Within r²SCAN + SOC, holes in LaSnSbO6 [P312] is found to have a Seebeck coefficient at 900 K (doping 1e+18 per cm³) of 867 μV/K, a Seebeck coefficient at 900 K (doping 1e+19 per cm³) of 669 μV/K, a Seebeck coefficient at 900 K (doping 1e+20 per cm³) of 471 μV/K and a Seebeck coefficient at 900 K (doping 1e+21 per cm³) of 272 μV/K.
Within r2SCAN meta-GGA, Ba2Nb6O15(TeO3)2 [C2/m] (remark: has imaginary modes) is found to have an electronic permittivity of 4.83, a refractive index of 2.20, a birefringence of 0.128, a reflectance below the gap of 0.140, an electronic polarisability of 61.3 Å³ per formula unit and a highest polar longitudinal frequency of 962 cm-1.